DFT results

amorphous InGaZnO$_{4}$ (a-InGaZnO$_{4}$), O atom (of a hydroxyl; neighbours In at 2.12 Å (which has 6 O), In at 2.13 Å (6 O); H at 0.963 Å; 0.96 Å from the defect) at interstitial H (charge +1; as a hydroxyl; nearest metals In at 2.6 Å, In at 2.7 Å, Ga at 3.0 Å, Ga at 3.0 Å and Zn at 3.4 Å), broadened by 1 eV, energy scale aligned to the experimental peak of ZnO by LAK with a full core hole on r2SCAN geometries (remark: not checked against measurements; a learned potential made the glass) → peak cross-section of the O K-edge absorption (1st of 3 peaks) 1.23 Mb, peak cross-section of the O K-edge absorption (2nd of 3 peaks) 0.97 Mb, peak cross-section of the O K-edge absorption (3rd of 3 peaks) 0.58 Mb
α-cristobalite SiO$_{2}$ cut along the (101) plane and hydroxylated to 4.9 Q³ Si–OH groups per nm², etch step (*O)3Si(CF3) + HCl(g) → (*O)2SiCl(CF3) + *OH (HCl breaking the Si-O back bond), supercell cross-section 1.63 nm² by r2SCAN+rVV10 (remark: charges from the smooth valence density) → Bader charge of the reacting O atom at the transition state -1.56 e, Bader charge of the reacting Si atom at the transition state 3.08 e, Bader charge of the reacting Cl atom at the transition state -0.67 e, Bader charge of the reacting H atom at the transition state 0.63 e